DFT results

Calculations on gallium on the aluminum site near the Al2O3/Al0.25Ga0.75N(0001) interface (a-Al2O3/Al0.25Ga0.75N(000-1) N-face, interface 2, 1.2 Å into the a-Al2O3, site bonded to 1 N and 4 O) with DFT-HSE06 (remark: one site in one model) yield a total spin magnetization in charge state 0 of 0.00 μB, a shortest bond length of the Ga atom, to O, charge state 0 of 1.910 Å and a q_IAO(Ga), charge state 0 of 1.08 e.
With HSE06+D3(BJ), we obtain for S-on-O substitution near the interface between an amorphous HfO2 overlayer and a MoS2 monolayer (within a-HfO2, 5.5 Å beyond interface 2, first shell of 3 Hf) (remark: one site in one model; its depth differs with its charge) a total spin magnetization in charge state +4 of 0.00 μB, a shortest bond length of the S atom, to O, charge state +4 of 1.589 Å and a q_IAO(S), charge state +4 of 0.95 e.
With rev-vdW-DF2 on r2SCAN+rVV10 geometries, we obtain for one P atom on free-standing monolayer h-BN with a four-atom hole (one N and its three neighbours) whose 6 rim atoms are replaced by O (at the transition state for passing through) a magnetic moment from the integrated net spin density of 1 μB.
With r2SCAN+rVV10, we obtain for single C atom on free-standing 1L h-BN with a 5-7-7-5 Stone–Wales defect (the relaxed defect's two sides differ, and one is called the upper, at its deepest site) (remark: bonds of the sheet break open; new bonds form within the sheet; the atom heals the defect; a lower state that displaces an atom of the sheet isn't counted) a magnetic moment from the integrated net spin density of 2 μB.
With DFT-HSE06, we obtain for a Ga-site vacancy close to the Al2O3/In0.5Ga0.5As(001) interface (As-terminated substrate) (at 2.4 Å into In0.5Ga0.5As off interface 1, the As-terminated In0.5Ga0.5As (001) upper face bordering Al2O3, with bonds to 4 As) (remark: one site in one model) a total spin magnetization in charge state -3 of 0.00 μB and a closest As–As distance across the vacancy at charge -3 of 2.45 Å.
Calculations on near-interface V_Al, Si3N4 on the polar faces of Al0.25Ga0.75N (5.8 Å deep in Al0.25Ga0.75N, measured from interface 1 (metal-polar (0001) face of Al0.25Ga0.75N against Si3N4), 4 N neighbours) with DFT-HSE06 (remark: one site in one model) yield a total spin magnetization in charge state -1 of 2 μB, a closest N–N distance across the vacancy at charge -1 of 3.50 Å and a highest Hirshfeld atomic spin density, on N, q = -1 of 0.73 μB.
With DFT-HSE06, we obtain for C at an interstitial site near the interface between (001)-oriented silicon and its SiO2 overlayer in model 2 (1.3 Å into the Si from interface 1, bonded to 3 Si at charge +1, bonded to 3 Si at charge -2) (remark: one site in one model; its rebonding leaves an atom further out short of a bond) a total spin magnetization in charge state -2 of 0.00 μB, a shortest bond length of the C atom, to Si, charge state -2 of 1.755 Å and a q_IAO(C), charge state -2 of -1.21 e.
Calculations on V_O + N near the interface of a-SiO2 on a-InGaZnO4 (model 2) (a-InGaZnO4 side of interface 1, d = 1.2 Å) with DFT-HSE06 (remark: one site in one model; the defect moves or rebonds away from this site; its depth differs with its charge) yield a total spin magnetization in charge state +4 of 1 μB, a shortest bond length of the N atom, to O, charge state +4 of 1.321 Å, a q_IAO(N), charge state +4 of -0.02 e and a highest Hirshfeld atomic spin density, on N, q = +4 of 0.53 μB.
Calculations on O_i near the interfaces of Hf0.5Zr0.5O2 with a SiO2 interlayer on Si(001) (1.5 Å into the amorphous SiO2 from interface 3, the second interface of SiO2 with Hf0.5Zr0.5O2, bonded to 1 O + 1 Si at charge 0, bonded to 2 Si at charge -2) with DFT-HSE06 (remark: one site in one model) yield a total spin magnetization in charge state 0 of 0.00 μB, a shortest bond length of the O atom, to O, charge state 0 of 1.450 Å and a q_IAO(O), charge state 0 of -0.46 e.
Calculations on oxygen-vacancy–sulfur complex near the interface of an amorphous HfO2 film on amorphous In2O3 (a-In2O3 side of interface 1, d = 2.4 Å) with DFT-HSE06 (remark: one site in one model) yield a total spin magnetization in charge state +3 of 1 μB, a shortest bond length of the S atom, to O, charge state +3 of 1.593 Å, a q_IAO(S), charge state +3 of 0.49 e and a highest Hirshfeld atomic spin density, on S, q = +3 of 0.49 μB.
With DFT-HSE06, we obtain for silicon atom replacing selenium in a free-standing 1T-ZrSe2 monolayer (remark: such sites, shapes and spins missed their lab check) a net spin magnetic moment (q = +2) of 0.0 μB, a separation between the Si atom and its closest neighbour, Se, for q = +2 of 2.39 Å, a Bader charge of the Si atom in charge state +2 of 0.22 e, a net spin magnetic moment (q = 0) of 0.0 μB, a separation between the Si atom and its closest neighbour, Se, for q = 0 of 2.36 Å and a Bader charge of the Si atom in charge state 0 of -0.39 e.
With DFT-HSE06, we obtain for a silicon vacancy close to the Si(001)/Al2O3 interface (1.8 Å into the Si from interface 2, the lower (001) face of Si against Al2O3, at a site bonded to 4 Si) (remark: one site in one model; the defect moves or rebonds away from this site) a total spin magnetization in charge state 0 of 0.00 μB and a closest Si–Si distance across the vacancy at charge 0 of 2.36 Å.
Calculations on one B atom on free-standing monolayer h-BN with a four-atom hole (one N and its three neighbours) whose 6 rim atoms are replaced by O (where it lands) with RPBE-D3(0) on r2SCAN+rVV10 geometries (remark: bonds of the sheet break open) yield a magnetic moment from the integrated net spin density of 1 μB.
With DFT-HSE06, we obtain for V_O–2F complex near the interface of m-HfO2(001) on a-SiO2 (a-SiO2 side of interface 1, d = 2.0 Å) (remark: one site in one model) a total spin magnetization in charge state 0 of 0.00 μB.
Calculations on an ordinary Si-Si bond with 2 additional hydrogen atoms close to the interface between SiO2 and Si0.75Ge0.25(001) coherently strained to Si (1.5 angstroms inside the Si0.75Ge0.25 from interface 1) with DFT-HSE06 (remark: one site in one model; its depth differs with its charge) yield a total spin magnetization in charge state 0 of 0.00 μB.
With DFT-HSE06, we obtain for V_N + H near the SiO2/GaN(1-100) interface (0.5 angstroms inside the GaN from interface 1) (remark: one site in one model) a total spin magnetization in charge state 0 of 0.00 μB, a shortest bond length of the H atom, to Si, charge state 0 of 1.553 Å and a q_IAO(H), charge state 0 of -0.23 e.
Calculations on an O vacancy with added Cl near the interface of amorphous ZrO2 on amorphous Al2O3 (0.1 Å into the amorphous Al2O3 from interface 1) with DFT-HSE06 (remark: one site in one model) yield a total spin magnetization in charge state +1 of 0.00 μB, a shortest bond length of the Cl atom, to Al, charge state +1 of 2.251 Å and a q_IAO(Cl), charge state +1 of -0.14 e.
Calculations on nitrogen vacancy (V_N) in the vicinity of the Si3N4/GaN(1-100) interface (within a-Si3N4, 4.1 Å beyond interface 2, first shell of 3 Si) with DFT-HSE06 (remark: one site in one model) yield a total spin magnetization in charge state -1 of 0.00 μB and a closest Si–Si distance across the vacancy at charge -1 of 2.40 Å.
With DFT-HSE06, we obtain for O-site C with added H close to the a-HfO2/a-InGaZnO4 interface (a-InGaZnO4 side of interface 1, d = 6.7 Å) (remark: one site in one model; the passivant doesn't stay bonded at the defect) a total spin magnetization in charge state +5 of 0.00 μB.
Calculations on an O vacancy with added H near the interface of Al2O3 on In-terminated InAs(001) (0.4 Å into the amorphous Al2O3 from interface 1, the upper cation-terminated (001) face of InAs against Al2O3) with DFT-HSE06 (remark: one site in one model; the passivant doesn't stay bonded at the defect; its depth differs with its charge) yield a total spin magnetization in charge state +3 of 0.00 μB, a shortest bond length of the H atom, to O, charge state +3 of 0.973 Å and a q_IAO(H), charge state +3 of 0.41 e.
Calculations on a Ga dangling bond (backed by three N) with added SH near the interface of Al2SiO5 on GaN(0001) (0.8 Å inside GaN from interface 1, Al2SiO5/GaN on the (0001) Ga face) with DFT-HSE06 (remark: one site in one model; its depth differs with its charge) yield a total spin magnetization in charge state +1 of 1 μB and a highest Hirshfeld atomic spin density, on S, q = +1 of 0.54 μB.
Calculations on C replacing Si near the SiO2/4H-SiC interfaces on both polar faces (model 3) (4H-SiC(000-1)/SiO2, C face, interface 2, 6.4 Å inside the SiC, site coordination 4 C) with DFT-HSE06 (remark: one site in one model) yield a total spin magnetization in charge state 0 of 0.00 μB, a shortest bond length of the C atom, to C, charge state 0 of 1.664 Å and a q_IAO(C), charge state 0 of 0.10 e.
With DFT-HSE06, we obtain for O_i (intralayer) in free-standing monolayer 2H-MoTe2 (remark: may be a broken-symmetry spin state; such sites, shapes and spins missed their lab check) a net spin magnetic moment (q = -1) of 1 μB.
Calculations on a Si vacancy with added 2 H near the interface of pseudomorphic Si0.5Ge0.5 on Si(001) (located in Si, interface 1 at a distance of 3.4 Å) with DFT-HSE06 (remark: one site in one model) yield a total spin magnetization in charge state -1 of 1 μB and a highest Hirshfeld atomic spin density, on Si, q = -1 of 0.23 μB.
With DFT-HSE06, we obtain for interstitial H near the interface of Si3N4 on Si(111) (0.6 Å into the amorphous Si3N4 from interface 1, bonded to 1 N at charge +1, bonded to 1 Si at charge -1) (remark: one site in one model) a total spin magnetization in charge state -1 of 0.00 μB, a shortest bond length of the H atom, to Si, charge state -1 of 1.544 Å and a q_IAO(H), charge state -1 of -0.21 e.
With RPBE-D3(0) on r2SCAN+rVV10 geometries, we obtain for one Cl atom on free-standing monolayer 1H-WSe2 with one Se vacancy in the upper face (at the transition state for passing through) (remark: bonds of the sheet break open) a magnetic moment from the integrated net spin density of 1 μB.
With HSE06-D3(BJ) on r2SCAN+rVV10 geometries, we obtain for single O2 on free-standing 1L 1H-MoS2 (one molecule) with a one-ring hole of three Mo and three S columns (fragments chemisorbed after dissociation) (remark: one such state, which may not be the lowest) a magnetic moment from the integrated net spin density of 2 μB, a magnitude of the strongest oppositely oriented atomic moment, PAW-sphere integration of 0.13 μB, a m_max in the PAW sphere of 0.81 μB and a calculated Γ-point energy gap E_g in a supercell with 72 sheet atoms of 0.77 eV.
With DFT-HSE06, we obtain for an undercoordinated Ge site (one dangling bond, three bonds to Ge) occupied by P instead of Ge near the interface between a film of GeO2 and its Ge(001) substrate (located in Ge, interface 2 at a distance of 1.4 Å) (remark: one site in one model) a total spin magnetization in charge state 0 of 0.00 μB, a shortest bond length of the P atom, to Ge, charge state 0 of 2.393 Å and a q_IAO(P), charge state 0 of -0.10 e.
Calculations on one fluorine atom on free-standing single-layer hexagonal BN containing a single nitrogen vacancy (relaxed defect has out-of-plane asymmetry, one face labeled upper, at the transition state for passing through it) with r2SCAN+rVV10 yield a magnetic moment from the integrated net spin density of 0.00 μB, a magnitude of the strongest oppositely oriented atomic moment, PAW-sphere integration of 0.37 μB and a m_max in the PAW sphere of 0.37 μB.
With DFT-HSE06, we obtain for C on O's site with added H near the interface of amorphous Al2O3 on bixbyite In2O3(001) (0.4 Å into the amorphous Al2O3 from interface 1) (remark: one site in one model; the passivant doesn't stay bonded at the defect; its depth differs with its charge) a total spin magnetization in charge state +7 of 0.00 μB.
Calculations on one H atom on free-standing single-layer 1H-MoS2 with an opposite-face S divacancy of minimal separation (at its landing site) with RPBE-D3(0) on r2SCAN+rVV10 geometries yield a magnetic moment from the integrated net spin density of 1 μB.
With DFT-r2SCAN, we obtain for densified a-SiO2 with one extra La atom (charge q = +1, average of all cells) (remark: the glass is a bond-switching model) a total spin moment at the initial state (IS) of the hop of 0.0 μB, a nearest-neighbor distance of La in the initial state of migration of 2.14 Å and a strain energy of the glass in the initial state of migration of 9.14 eV.